{"compound": "Li4CdN2", "space_group": "R3m", "method": "G₀W₀@r2SCAN (with r2SCAN's spin-orbit coupling added)", "computed smallest direct gap from G0W0 with spin-orbit coupling [eV]": 1.97, "computed offset of the smallest direct gap above the band gap in G0W0 with SOC [eV]": 0.00}